Simulation summary

Task: estimate the r²SCAN result for missing O atom with 2 H atoms added, near the boundary of amorphous Al2O3 on amorphous InGa3Zn2O8 (0.7 Å into the amorphous Al2O3 from interface 1) (remark: one site in one model; a metastable level in HSE06; includes a wider rearrangement of the stack; the same calculation in HSE06 missed its lab check).
Answer: ε(+1/0) − E_VBM, a-InGa3Zn2O8 0.68 eV